DFT results

| compound | space group | case | method | remark | result |
|---|---|---|---|---|---|
| cubic Y2O3 | - | Y-site Sb (SbY), ground-state configuration in each charge state | DFT-r2SCAN | not checked against measurements | relaxation volume (charge +2, Fermi level at the valence band top) -8.8 Å³; relaxation volume (charge +2, Fermi level at the conduction band bottom) -0.1 Å³; slope of the formation energy with tensile biaxial strain in the (001) plane (charge +2, Fermi level at the valence band top) 81 meV/%; slope of the formation energy with tensile strain under uniaxial stress along [110] (charge +2, Fermi level at the valence band top, minimum over orientations) 22 meV/%; slope of the formation energy with tensile strain under uniaxial stress along [110] (charge +2, Fermi level at the valence band top, maximum over orientations) 43 meV/% |
| excess Rh atom in non-crystalline Ge2As3Se5 | - | defect charge +1, EF at mid-gap, mean over cells (lowest-energy site in each) | DD-PBE0 on r2SCAN geometries | not checked against measurements; a learned potential made the glass; the guest binds to a flaw of the glass in some cells | solution energy (against a free Rh atom) -5.25 eV |
| surface-hydroxylated m-HfO2(001) (7.6 OH_br/nm²) | - | O atom (in CHO2; bonded to C, and to Hf of the surface) of reacted HCOOH (split into CHO2 (on Hf) and H (on O)), 0.95 nm⁻² coverage | r2SCAN on r2SCAN+rVV10 geometries | other products may be lower | Bader charge of O (ground state) -1.27 e; Bader charge of O (with the core hole, counting its charge) -0.73 e; adsorbate's gain of Bader electrons with the core hole (which overstates the charge transfer) 0.18 |
| Mg diffusion in the Cu bulk | - | - | DFT-PBEsol | the same calculation in r2SCAN missed its lab check | migration barrier of the pair of substitutional Mg and a vacancy on Cu sites 0.79 eV |
| clean (110) surface of GaAs | - | N atom (bonded to 2 C and Ta, and to Ga of the surface) of intact adsorbed Ta(NMe2)5, 0.74 nm⁻² coverage | PBEsol ΔSCF on r2SCAN+rVV10 geometries | not checked against measurements | core-level N 1s binding-energy shift (relative to N bonded to 2 C and Ta in gaseous Ta(NMe2)5, a mean over 5 such atoms) 0.23 eV |
| a-InGaZnO (In:Ga:Zn = 2:1:1) | - | O vacancy holding one H (charge 0; as H on metal; the missing O was bonded to 2 In and 1 Ga; nearest metals In at 1.7 Å, Ga at 2.0 Å, In at 2.2 Å, Zn at 3.8 Å and In at 3.9 Å) | DFT-r2SCAN | not checked against measurements; a learned potential made the glass; it may ionize in a larger cell; this form is never the stable one in HSE06 | standard deviation of the whole ESR pattern from In, Ga and H hyperfine splittings 309.0 mT; standard deviation of the whole ESR pattern from In, Ga and H hyperfine splittings (without the nucleus that adds most) 198.9 mT; participation ratio of the spin (as a share of a cell of about 170 atoms) 0.055 |
| bare In0.5Ga0.5As(110) | - | surface In atom (bonded to 3 As, and to F of the adsorbate; 0.5 Å below the adsorbate-free surface's top heavy atom) beside reacted SF6 (split into F3S (with no bond to the surface), F (on In), F (on As) and F (on Ga)), coverage 0.69 per nm² | PBEsol ΔSCF on r2SCAN+rVV10 geometries | its lab check passed, but had no case like this; the alloy is an ordered stand-in; other products may be lower | core-level In 3d5/2 binding-energy shift (relative to the substrate's own line) 0.29 eV |
| Pd2Al3 | P-3m1, trigonal | unsupported (11-20) film with a thickness of 0.63 nm, made, conduction along [1-100] at 300 K, 3 atomic planes thick | DFT-r2SCAN | not checked against measurements | ballistic conductance per width (Fermi level shifted by -0.2 eV) 5.79 G₀/nm; ballistic conductance per width (Fermi level shifted by -0.1 eV) 5.79 G₀/nm; ballistic conductance per width (Fermi level shifted by +0.1 eV) 5.35 G₀/nm; ballistic conductance per width (Fermi level shifted by +0.2 eV) 4.75 G₀/nm |
| the aqueous oxidation of the Ge-Si bond of GeH(SiH3)2-SiH3 (a cluster model of SiGe) by peracetic acid | - | 3 further explicit waters, etchant at 1 mol/L, one-step oxidation | LC-ωPBE-D3(BJ)/SMD//B3LYP-D4 | this method missed its lab check | Gibbs energy of the transition state relative to the separated reactants (Ge-O forms, Si-O forms, Ge-Si breaks, O-O breaks and 4 H transfers, 25 °C) 123.0 kJ/mol |
| ordered Sc0.125Al0.875N | Cm, monoclinic | Sc-site Sr (SrSc), alloy with an ordered atomic arrangement | DFT-r2SCAN | the spin is unsure | unpaired electrons (charge +1) 2; unpaired electrons (charge 0) 1; unpaired electrons (charge -1) 0.0 |
| interstitial H near the interface of amorphous Al2O3 on amorphous Si3N4 | - | 4.6 Å into the amorphous Al2O3 from interface 1, bonded to 1 O at charge +1, bonded to 1 Al at charge -1 | TASK | one site in one model; the H stays a proton, with its electrons on the stack's own atoms; its depth differs with its charge; the same calculation in HSE06 missed its lab check | effective correlation energy U (charge 0) -3.30 eV |
| H-adsorbed cubic TaN(100) (θ = 7.8 H/nm², initially adsorbate-free surface) | - | reaction 1/2 H2(g) → H(surface), cell area 0.77 nm² | r2SCAN+rVV10 | not checked against measurements; a rebuilt layer, which a real surface needn't reach; r2SCAN+rVV10's magnetism here may be an artefact; the starting surface has a lower form | mean reaction energy (from 5.2 per nm² up to this coverage) -0.28 eV |
| attack of F⁻(aq) that cleaves the Ti–O linkage in TiF3–OSi(OH)3 (a molecular model of titanium silicate) | - | 3 additional explicit water molecules, 1 M etchant, pathway in which the metal first binds the incoming group | PBE0-D3(BJ)/SMD//B3LYP-D4 | this method missed its lab check; the change with temperature is unreliable; the metal has fewer neighbors than in many solids, so may react far more easily than its film; the metal may hold too few waters; ωB97M-V's barriers on metals are below measured ones; forms with a further bridge, which can be much lower, were left out | log10 of the Eyring rate per bond in s⁻¹ (80 °C, 1 mol/L of etchant) 7.2 |
| Y,P-codoped polar orthorhombic HfO2 (Pca2₁) with 6.25% Y and 6.25% P on the cation sites | - | fully relaxed, one Hf28Y2P2O64 special quasirandom structure (SQS), single-domain, x_1 along the long axis and x_3 along P, with P referenced to fluorite | r2SCAN+rVV10 | not checked against measurements | piezoelectric constant d33 -3.9 pm/V; piezoelectric constant d31 -0.2 pm/V; piezoelectric constant d32 -5.5 pm/V; piezoelectric constant d15 0.0 pm/V; piezoelectric constant d24 1.8 pm/V; piezoelectric constant d33,f of a clamped film (along c) -5.64 pm/V |
| o-HfO2 (Pca2₁, polar) with 3.12% of O sites vacant and uncompensated | - | (111) film, in-plane strain 0% (biaxial), Hf32O62 cell, uniform P → −P with polar and spacer layers swapped | r2SCAN+rVV10 | another path to the same state is lower | volume per cation site (at the transition state) 34.55 Å³; calculated band gap (at the transition state) 1.8 eV |
| 4-atom Bi cluster on the bare MgO(100) surface | - | without surface reaction | DFT-PBEsol | the same calculation in r2SCAN+rVV10 missed its lab check | energy of the heaped or upright form less the flat-lying form -1.70 eV |